Calculated properties

Compound & System & Functional & Total nitrogen spin population [electrons] & Total oxygen spin population [electrons] & Total silicon spin population [electrons] \\
\hline
beta-Si3N4 & vacancy-oxygen pair (V_Si–O_i), Q = -3, S = 1/2, point group ~Cs & hybrid DFT (HSE06) & 0.36 & 0.61 & 0.04 \\